First-principles data

1. reaction Ir(CH2CHCHCH2)(Cp)* → Ir(Cp)* + CH2CHCHCH2* on Ir(111) precovered with 7.4 O per nm², 1.61 nm² cell: rev-vdW-DF2 (remark: DFT didn't follow the whole path) length of the breaking Ir-C bond in the transition state 2.17 Å, abs(ν_imag) at the TS, rigid slab 148 1/cm, net adsorbate charge at the transition state from Bader analysis 1.26 e, ZPE difference between transition state and initial state 0.03 eV